With PET-OMAD-S (machine-learned potential), we obtain for monoclinic Cd2Zn2SeS3 [C2, no. 5] a polycrystalline shear modulus in the Voigt-Reuss-Hill approximation of 23.45 GPa, a VRH Young's modulus of 62.76 GPa, a Voigt-Reuss-Hill Poisson ratio ν_VRH of 0.338, a polycrystalline longitudinal elastic wave velocity vl of 4.429 km s⁻¹, a polycrystalline transverse sound velocity of 2.191 km s⁻¹ and a ΘD (elastic) of 259.2 K.